formula, space group, method, remark, result
SrAgO2, "C2/m, No. 12", r²SCAN, doubtful, ε_∞ (isotropic average) 9.106; directionally averaged long-wavelength refractive index 3.018
NbW3Si8, "Pmmm, No. 47", r²SCAN, -, electron-phonon coupling parameter 0.224; conduction-electron mean free path at room temperature 11.47 nm